Simulation summary

1. AuAgGa2 in Cmcm: r2SCAN+SOC density of states within about 0.2 eV of the Fermi energy 0.293 states/eV per atom
2. NaScTe2 (sodium scandium telluride) in R-3m, rhombohedral: r2SCAN K_0 35 GPa
3. Br2 Fe1 I2 Li1 in C2, monoclinic, biaxially strained by +1.5% in the (001) plane: PBEsol net magnetic moment μ 0.00 μ_B/atom
4. PtPd2Tl intermetallic in P4/mmm, tetragonal, biaxially strained by -0.8% in the (001) plane: r2SCAN a-axis length 4.079 Å, lattice constant c 3.999 Å, density 15.28 g/cc, average nearest-neighbour interatomic distance 2.856 Å, distance from palladium to the closest atom in its first coordination shell 2.856 Å, longest Pd–X distance (X = first-shell neighbor) 2.884 Å
5. CsRbV2N4 (cesium rubidium vanadium nitride) in F-43m, cubic, (001) in-plane biaxial strain of -3.6%, no out-of-plane cell relaxation: HSE06 average nearest-neighbour interatomic distance 2.133 Å, distance from cesium to the closest atom in its first coordination shell 3.307 Å, longest Cs–X distance (X = first-shell neighbor) 3.485 Å
6. As1 Cd2 Cu3 O6 in C2/m, monoclinic: vdW-DF3-opt2 calculated minimum direct band gap 0.310 eV
7. CoPtO4 (cobalt platinum oxide) in I4_1md, tetragonal, in the ferromagnetic phase: PBEsol (remark: doubtful) mean atomic volume 9.7 Å³ per atom
8. Ti2Cu3Ni intermetallic in Cmmm, orthorhombic, lattice fixed to that of Ti2Cu3Al: BLYP net magnetic moment μ 0.26 μ_B/atom